First-principles data

Q: What does HISS give for a Si dangling bond (backed by two O and one Si) with added SH near the interface of SiO2 on Si0.75Ge0.25(110) strained to Si (1.4 Å from interface 1 on the amorphous SiO2 side) (remark: one site in one model; the site was built around H, so may be tight; a lower structure may be missing; its depth differs with its charge; not checked against measurements)?
A: The passivation reaction energy (negative if exothermic) exchanging atoms with orthorhombic S8 and H2 molecules (Fermi level at mid-gap of Si0.75Ge0.25) is -1.82 eV and the passivation reaction energy (negative if exothermic) from H2S, releasing 1/2 H2, Fermi level at mid-gap of Si0.75Ge0.25 is -1.32 eV.